DFT results

| formula | symmetry | system | theory | remark | result |
|---|---|---|---|---|---|
| wurtzite zinc(II) oxide | #186 | Mn_{Zn}, lowest formation energy configuration for each q | r2SCAN meta-GGA | not checked against measurements | relaxation volume (charge +1, Fermi level at the valence band top) 2.3 Å³; relaxation volume (charge +1, Fermi level at the conduction band bottom) 4.0 Å³; slope of the formation energy with tensile biaxial strain in the (001) plane (charge +1, Fermi level at the valence band top) -40 meV/%; slope of the formation energy with tensile strain under uniaxial stress along [100] (charge +1, Fermi level at the valence band top, minimum over orientations) -41 meV/%; slope of the formation energy with tensile strain under uniaxial stress along [100] (charge +1, Fermi level at the valence band top, maximum over orientations) 5 meV/% |
| monoclinic HfO2 | P21/c | C on O's site, threefold O site, charge -2 | HSE06 hybrid DFT | - | distance from C to O (the nearest O) 2.65 Å; stretching force constant between C and O (the nearest O) 5.0 eV/Å²; distance from C to O (the 2nd nearest O) 2.68 Å; stretching force constant between C and O (the 2nd nearest O) 5.2 eV/Å² |
| amorphous InGaZnO4 of low density (4.75 g/cm³) | - | O atom (bonded to 1 In, 1 Ga and 1 Zn at 1.85 to 2.19 Å), defect-free, quenched sample 4 | HSE06 on r²SCAN geometries | such values missed their lab check; a learned potential made the glass | quadrupole coupling C_Q of ¹⁷O 5.77 MHz |
| the reaction Al(CH3CH(CH2)CH3)2* + TiBr4* → Al(CH3CH(CH2)CH3)2Br* + TiBr3* on Al-terminated γ-TiAl(110) | - | - | harmonic transition-state theory on optB88-vdW//rev-vdW-DF2 | the same calculation in rev-vdW-DF2 missed its lab check on barriers; the program warned about an electronic state; close to its periodic image, so may depend on the cell's size | log10 of the backward rate constant in s⁻¹ (300 °C, per site at unit coverages) 12.2 |